Calculated properties

When HfCo₃B₂ (P6/mmm) is calculated with DFT (PBEsol), the density ρ is 10.50 g/cc and the density of states at the Fermi level is 0.40 per eV per atom.
We ran DFT (r2SCAN) on RbLuO₂ (R-3m) and found that its density ρ is 7.47 g/cc, its energy relative to competing phases is -98 meV atom⁻¹ and its cohesive energy of the solid is 5.64 eV per atom. When it is measured, the density is 7.6 g/cm³.
When demicheleite-(I) (bismuth thioiodide) is calculated with r2SCAN+D4, the density ρ is 6.47 g/cc and the energy relative to competing phases is -15 meV atom⁻¹. In experiments on BiSI (Pnma), the density is 6.87 g/cm³ (298 K, X-ray).
We ran DFT (r2SCAN) on Lu₂Au₃ (I4/mmm) and found that its density ρ is 15.21 g/cc, its energy relative to competing phases is 19 meV atom⁻¹, its cohesive energy of the solid is 4.69 eV per atom and its density of states at the Fermi level is 0.44 per eV per atom.
We ran DFT (r2SCAN) on CaLaB₂N₂ (Amm2) and found that its density ρ is 4.66 g/cc, its energy relative to competing phases is 119 meV atom⁻¹, its cohesive energy of the solid is 5.75 eV per atom and its density of states at the Fermi level is 0.24 per eV per atom.
When Sr2BiAlO6 (Fm-3m) is calculated with DFT (r2SCAN), the density ρ is 6.72 g/cc, the energy relative to competing phases is 38 meV atom⁻¹ and the cohesive energy of the solid is 5.10 eV per atom.
We ran DFT (r2SCAN) on KPt₃Al₂ (P6/mmm) and found that its density ρ is 10.29 g/cc, its energy relative to competing phases is 47 meV atom⁻¹, its cohesive energy of the solid is 4.96 eV per atom and its density of states at the Fermi level is 0.32 per eV per atom.
We ran DFT (r2SCAN) on Mn₂RhH (I-4m2) and found that its density ρ is 7.74 g/cc, its cohesive energy of the solid is 3.78 eV per atom and its density of states at the Fermi level is 0.28 per eV per atom.
When YNi₂Al₃ (P6/mmm) is calculated with r2SCAN+rVV10, the density ρ is 5.11 g/cc, the energy relative to competing phases is 25 meV atom⁻¹, the cohesive energy of the solid is 4.89 eV per atom and the density of states at the Fermi level is 0.47 per eV per atom.
We ran DFT (r2SCAN) on SrHgS₂ (R-3m) and found that its density ρ is 4.31 g/cc and its energy relative to competing phases is 68 meV atom⁻¹.
When InF3 (R-3c) is calculated with DFT (r2SCAN), the density ρ is 4.82 g/cc, the energy relative to competing phases is -919 meV atom⁻¹ and the cohesive energy of the solid is 4.06 eV per atom. In experiments on it, the density is 4.39 g/cm³ (hexagonal, 298 K) and the cohesive energy is 4.31 eV per atom (heats of formation).
When scandium monobismuthide (P6₃/mmc) is calculated with r2SCAN+rVV10, the density ρ is 7.73 g/cc, the cohesive energy of the solid is 4.24 eV per atom and the density of states at the Fermi level is 0.20 per eV per atom.